DFT results

HSE06 on r²SCAN geometries predicts that an O vacancy holding one H (charge 0; as H on metal; the missing O was bonded to 2 Ga and 1 Zn; nearest metals Ga at 1.6 Å, Ga at 1.9 Å, Zn at 2.3 Å, Ga at 3.0 Å and Ga at 3.3 Å) in a-Ga-Zn-O (cation ratio Ga:Zn = 5:1) (remark: not checked against measurements; a learned potential made the glass; this form is never the stable one in HSE06) has an overall ESR hyperfine broadening from In, Ga and H nuclei (standard deviation σ) of 61.8 mT, a standard deviation of the complete electron paramagnetic resonance line shape from hyperfine coupling to all indium, gallium and hydrogen nuclei but the single largest contributor of 23.9 mT and a normalized participation ratio of the spin density (~170-atom cell) of 0.045.